At the r2SCAN+D3(BJ) level, CsAu$_3$SbCl (space group P3m1, No. 156) (remark: doubtful: it relaxed to a cell whose proportions differ from the given one's by over 8%) shows a directionally averaged hole effective mass (harmonic mean) of 0.319 m0.